compound, case, functional, remark, ¹¹⁵In isotropic hyperfine constant [MHz], b(¹¹⁵In) (A∥ = a + 2b) [MHz]
bixbyite indium sesquioxide, "vacancy–W complex (V_In–W_In), charge +1, spin 1/2, on the In site with 6 O at a mean 2.18 Å and the In site with 6 O at a mean 2.19 Å, about C1 symmetry, nucleus: In with 6 O at 2.13 to 2.22 Å, 4.15 Å from the atom with the most spin", PBEsol on HSE06 geometries, this charge is never the stable one; the isotropic part lacks core polarization, -28.3, 1.25